First-principles data

Formula & Symmetry & Functional & Remark & Result \\
\hline
ZnBe4S2Se3 & Imm2 & TASK & doubtful & hole effective mass (harmonic mean over directions) 0.537 m_0 \\
Mo$_2$O$_2$BrCl$_7$ & P1 & rVV10 & doubtful & hole effective mass (harmonic mean over directions) 4.244 m_0 \\
Sc2InYN4 & R-3m & r²SCAN & - & hole effective mass (harmonic mean over directions) 0.421 m_0 \\
YLiTe$_2$ & R$\bar{3}$m & LDA (VWN) & - & hole effective mass (harmonic mean over directions) 0.468 m_0 \\
La2InGaO6 & R-3 & TASK & doubtful & hole effective mass (harmonic mean over directions) 1.457 m_0 \\
Ga$_7$As$_3$Sb$_4$ & R3m & MGGAC & - & hole effective mass (harmonic mean over directions) 0.205 m_0 \\
AlSiO$_3$ & P$\bar{3}$1m & PBEsol+D3(BJ) & - & hole effective mass (harmonic mean over directions) 0.837 m_0 \\
GaInSc$_2$S$_6$ & Pm & rVV10 & - & hole effective mass (harmonic mean over directions) 0.649 m_0; G$_{VRH}$ 15.90 GPa; E$_{VRH}$ 40.33 GPa; maximum phonon frequency at Γ (simulation cell) 371.2 cm-1; mixing energy relative to ScInS$_3$ and ScGaS$_3$ in the P21/m structure 7.877 meV atom⁻¹; Hill-averaged Poisson ratio 0.269 \\